First-principles data

[HSE06] orthorhombic barium gold silicide (Ba2Au3Si) [Pmm2, no. 25], Ag replacing Au (AgAu) (next to 2 Si), 1 in 12: density of states within about 0.4 eV of the Fermi level = 0.453 states/eV per atom
[HSE06+D3] monoclinic ordered PtS1.5Se0.5 [P21/m, no. 11], two-dimensional (2D) nanosheet, 2 layers: cleavage energy = 0.34 J/m2